Simulation summary

According to DFT (r2SCAN), ZnPtIrO6 (P-31c) has a V_zz(Zn) of 0.75 ×10²¹ V/m², an asymmetry parameter of the electric field gradient at Zn of 0.55, a Zn NQCC (absolute value) of 2.22 MHz, a frequency of the uppermost Zn NQR line of 0.633 MHz, a V_zz(O) of -9.95 ×10²¹ V/m² and an asymmetry parameter of the electric field gradient at O of 0.40.
At the DFT (r2SCAN) level, Ba4NiAu (C2/c, no. 15) shows a ρλ product along the least favorable axis of 54.0 ×10⁻¹⁶ Ω m².
According to DFT (r2SCAN), Ag6Zn2In (C2/c, no. 15) has a V_zz(Zn) of 1.13 ×10²¹ V/m², an asymmetry parameter of the electric field gradient at Zn of 0.26, a Zn NQCC (absolute value) of 3.33 MHz, a frequency of the uppermost Zn NQR line of 0.987 MHz, a V_zz(In) of 2.66 ×10²¹ V/m² and an asymmetry parameter of the electric field gradient at In of 0.59.
At the DFT (r2SCAN) level, Zr3Ti2Co3 (Cmcm) shows an avg. Bader charge (Zr) of 1.15 e, an avg. Bader charge (Ti) of 1.00 e and an avg. Bader charge (Co) of -1.81 e.
At the hybrid DFT (HSE06) level, C14H13ClN2PdS (P-1, no. 2) shows a computed smallest direct gap of 2.31 eV and a computed fundamental gap including spin–orbit effects of 2.31 eV.
According to r2SCAN + SOC, calcium aluminum silicon nitride (P21, no. 4) has a spin splitting of the valence band of 0.00 meV and a spin splitting Δ_CB of 0.00 meV.
According to DFT (r2SCAN), Eu(SO4)Cl (P21/c) has a V/N of 15.1 Å^3/atom.
According to DFT (r2SCAN), Ti3MnN (Cmcm, no. 63) has a minimum titanium–nitrogen bond distance d_min of 2.06 Å and a minimum titanium–manganese bond distance d_min of 2.68 Å.
At the DFT (r2SCAN) level, Sr2Ag3Zn5 (Ibam, no. 72) shows a smallest zinc–zinc separation d_min of 2.55 Å, a minimum silver–zinc bond distance d_min of 2.62 Å and a minimum strontium–zinc bond distance d_min of 3.35 Å.
According to r2SCAN+U+rVV10, CuRhF5 (C2/c, no. 15) has an avg. Bader charge (Cu) of 1.42 e, an avg. Bader charge (Rh) of 1.67 e and an avg. Bader charge (F) of -0.62 e.
According to DFT (r2SCAN), SrAgAu2Ga (I-4m2, no. 119) has an electronic density of states N(E_F) with SO coupling of 0.32 per eV per atom.
At the DFT (r2SCAN) level, Mg6Sn3Bi (Cmc21) shows an electronic density of states N(E_F) with SO coupling of 0.29 per eV per atom.
At the r2SCAN+rVV10 level, Ba3AsP2 (P-62m, no. 189) shows a V/N of 34.0 Å^3/atom.
According to DFT (r2SCAN), BaCuAl2 (R3m, no. 160) has a magnetization of 0.039 T and a spin polarization ratio at the Fermi level of -33 %.
According to DFT (r2SCAN), La3MnPt8 (R3m, no. 160) has a computed fundamental gap including spin–orbit effects of 0.00 eV.
According to DFT (r2SCAN), CaCo2GeAs (I4mm, no. 107) has a Co 3d electron count per atom (filled states) of 8.0, a band center ε_3d − E_F of occupied Co states of -1.95 eV, a Ge 4s electron count per atom (filled states) of 1.5, a band center ε_4s − E_F of occupied Ge states of -9.21 eV, a Ge 4p electron count per atom (filled states) of 3.3 and a band center ε_4p − E_F of occupied Ge states of -3.52 eV.
According to r2SCAN+rVV10, PaHBr2 (R3m) has a Pa 6d projected DOS at the Fermi level (states/eV per Pa atom) of 0.059, a Pa 5f projected DOS at the Fermi level (states/eV per Pa atom) of 0.12, a H 1s projected DOS at the Fermi level (states/eV per H atom) of 0.00 and a Br 4p projected DOS at the Fermi level (states/eV per Br atom) of 0.002.
According to DFT (r2SCAN), RaF4 (R-3m, no. 166) has a V/N of 15.1 Å^3/atom.
At the DFT (r2SCAN) level, Co2Sn13 (P-1) shows a V_zz(Co) of -0.39 ×10²¹ V/m², an asymmetry parameter of the electric field gradient at Co of 0.59, a Co NQCC (absolute value) of 3.95 MHz and a frequency of the uppermost Co NQR line of 0.816 MHz.
According to r2SCAN+rVV10, Cs2PbCl4 (I4/mmm, no. 139) has a Cs 5p electron count per atom (filled states) of 6.0, a centre of gravity of the occupied Cs 5p states with respect to the top of the valence band of -7.75 eV, a Pb 6s electron count per atom (filled states) of 1.9, a centre of gravity of the occupied Pb 6s states with respect to the top of the valence band of -6.45 eV, a Pb 6p electron count per atom (filled states) of 1.3 and a Cl 3p electron count per atom (filled states) of 5.6.
According to DFT (r2SCAN), BaF3 (R-3m, no. 166) has an electron effective mass along the c axis of 8.5 mₑ.
At the r2SCAN+rVV10 level, RbCuGa2Cl8 (P-3) shows an energy above the convex hull of 17 meV per atom, a cohesive energy (E_coh) of 3.26 eV/atom and a D_calc of 3.20 g/cm³.
At the DFT (r2SCAN) level, WMo (P4/nmm, no. 129) shows an avg. Bader charge (W) of -0.06 e and an avg. Bader charge (Mo) of 0.06 e.
According to r2SCAN+rVV10, Gd4SiCl6 (Pbam, no. 55) has a minimum gadolinium–silicon bond distance d_min of 2.72 Å and a minimum gadolinium–chlorine bond distance d_min of 2.77 Å.